Calculated properties

Th2N2Te (I4/mmm, #139), 300 K; DFT (r2SCAN); lattice component of thermal conductivity (κl) 11 W/(m·K); isotopically pure κph 11 W/(m·K); κL at 100 nm grain size 7.8 W/(m·K); lattice thermal diffusivity 6.6 mm²/s; CV/V 1.59 MJ/(m³ K); Cv-weighted anharmonic phonon linewidth as % of frequency 0.94
B19 MoIr (Pmma, #51), 600 K; DFT (r2SCAN) (remark: metallic, and in good metals electrons carry most of the heat; by r2SCAN, their part is 64 W/(m K) at 300 K; the lattice part leaves out scattering by electrons, so may be too high); lattice thermal conductivity along the a axis 8.6 W/(m·K); κL,b 14 W/(m·K); κ_lat (c axis) 6.8 W/(m·K)
AgAlGeO4 (I-4, #82), 600 K; DFT (r2SCAN); lattice thermal conductivity along the a axis 1.7 W/(m·K); κL,b 1.7 W/(m·K); κ_lat (c axis) 1.4 W/(m·K)
wurtzite beryllium telluride, 600 K; DFT (r2SCAN); lattice component of thermal conductivity (κl) 29 W/(m·K); isotopically pure κph 38 W/(m·K); κL at 100 nm grain size 16 W/(m·K); lattice thermal diffusivity 17 mm²/s; CV/V 1.74 MJ/(m³ K); Cv-weighted anharmonic phonon linewidth as % of frequency 0.81
BaMg3(CO3)4 (R32), at 600 K; DFT (r2SCAN); lattice component of thermal conductivity (κl) 1.5 W/(m·K); isotopically pure κph 1.6 W/(m·K); κL at 100 nm grain size 1.5 W/(m·K); lattice thermal diffusivity 0.49 mm²/s; CV/V 3.13 MJ/(m³ K); Cv-weighted anharmonic phonon linewidth as % of frequency 5.8
Bi4SnTe7 (P-3m1, #164), 300 K; r2SCAN+rVV10; lattice component of thermal conductivity (κl) 1.3 W/(m·K); isotopically pure κph 1.3 W/(m·K); κL at 100 nm grain size 0.99 W/(m·K); lattice thermal diffusivity 1.1 mm²/s; CV/V 1.19 MJ/(m³ K); Cv-weighted anharmonic phonon linewidth as % of frequency 2.5
CrNbSe4S (P21/m, #11), 300 K; r2SCAN+rVV10 (remark: metallic, and in good metals electrons carry most of the heat; the lattice part leaves out scattering by electrons, so may be too high); lattice thermal conductivity along the a axis 1.9 W/(m·K); κL,b 12 W/(m·K); κ_lat (c axis) 3.6 W/(m·K)
MgCd4Se5 (R3m, #160), 300 K; r2SCAN+rVV10; lattice thermal conductivity along the a axis 5.4 W/(m·K); κL,b 5.4 W/(m·K); κ_lat (c axis) 3.6 W/(m·K)